Calculated properties

Crystal  Space group  Case  Method  Remark  Theoretical E_gap [eV]  experimental value
Y10CdAg  I4/mmm  -  WC  -  0.00  -
rhombohedral Ta4Mo  R-3m  (10-11) slab, 11.5 Å film  r²SCAN+rVV10  -  0.00  -
rhombohedral Au3Cu  R-3m  -  HSE06  -  0.00  Au3Cu (ordered L1_2, Pm-3m): band gap = 0 eV (metallic, no gap)
SrZrO3  C2/c  -  HSE06  -  5.75  -
orthorhombic KSnBr3  Cmcm  -  HSE06  -  2.72  -
Mg4Sb2N  I4/mmm  -  PBEsol  -  0.00  -
tetragonal NiAu2  I4/mmm  (110) slab, 4.0 Å film  HSE06  -  0.00  -
Na2Te2AsPO10  P1  -  LC-ωPBE  -  10.11  -
monoclinic HfW3C4  C2/m  -  PBEsol  -  0.00  -
monoclinic Ca3Pd2Sn3  C2/m  -  HSE12s  -  0.00  -
orthorhombic SnSeTe  Pnma  (110) slab, 7.8 Å film  PBEsol+D3  -  0.00  -
Ba4Ir2AlGa  Pm  -  HSE06  -  0.00  -
BaV2F6  P-31m  (11-20) surface, 5.5 Å film  HSE06  not the ground state  2.77  -
monoclinic ordered Cd0.4Zn0.6S0.2Se0.8  C2  (100) slab, 18.2 Å film  HISS  -  2.05  -
monoclinic SrPd  P21/m  -  HSE06  -  0.00  -
monoclinic SnPt2O6  C2/m  2D sheet, 1 layer  r²SCAN+D3(BJ)-ATM  -  2.17  -
hexagonal Pd6Sb2P  P-62m  -  HSE06  -  0.00  -
Li2InSbSe4  I-4m2  (100) surface, 11.1 Å film  HSE06  -  0.39  -
InGaBi2  C2/m  (110) surface, 8.5 Å film  HSE12s  -  0.00  -
orthorhombic BaO6Cl2  Fdd2  (010) slab, 13.3 Å film  HSE06  -  7.13  -
tetragonal BaAgCuAs2  P4/nmm  -  HSE03  -  0.00  -
orthorhombic V5InBC  Imm2  -  LDA  -  0.00  -
Zr3Ti3Ge2Si  P-62m  -  LAK  -  0.00  -
Pt3CuAl2  P4/mmm  (110) surface, 8.0 Å film  HSE06  -  0.00  -